| Crystal | Space group | System | Method | Remark | Highest Γ-point phonon frequency [cm-1] |
|---|---|---|---|---|---|
| stannite Cu2HgGeS4 | I-42m | -2.25% uniaxial strain along [110] | DFT-r2SCAN | without LO-TO splitting | 378 |
| LaSc2Ga3 | P4/mmm | - | DFT-r2SCAN | without LO-TO splitting | 230 |
| Bi2O2Se | I4/mmm | - | BEEF-vdW | without LO-TO splitting | 410 |
| Na2SnTeO6 | R3 | - | DFT-PBEsol | without LO-TO splitting | 651 |